Computed values

At the HSE06 level, Al2C in P63/mmc shows a calculated electronic band gap of 0.39 eV.

According to r2SCAN, the (011) surface of KHS2O7 in P21/c has a specific surface energy of 0.14 J/m².